Simulation summary

* AlHSe (P2_1/m): r²SCAN crystallographic density D_x 3.28 g/cc, energy relative to competing phases -1 meV atom⁻¹, cohesive energy E_c 3.41 eV per atom
* NiAlSi (I4/mmm): r²SCAN E_f -0.4 eV per atom
* Tc2FeAl (Fm-3m): GGA-PBE theoretical bandgap energy 0.0 eV
* LaAuSn (P6_3mc): the RPA on formation and cohesion (on PBEsol's orbitals) (remark: from white Sn) ΔE_f^RPA -0.92 eV per atom
* KFeCl3 (Pnma): r2SCAN+rVV10 E_f -1.7 eV per atom
* CaNiGa2 (Cmcm): r²SCAN theoretical bandgap energy 0.0 eV
* lithium holmium fluoride (LiHoF4) (P2/m): r2SCAN+rVV10 cell volume per atom 12 Å3/atom
* antimony sulfochloride (SbSCl) (Pm): r2SCAN+D4 cell volume per atom 28 Å3/atom